Simulation summary

ScAgGe [P31m], Al substituting for Ge (next to 6 Ag and 3 Sc), 1 in 18 by r²SCAN => mean density of states in a window of roughly ±0.4 eV centred on E_F 0.229 states/eV per atom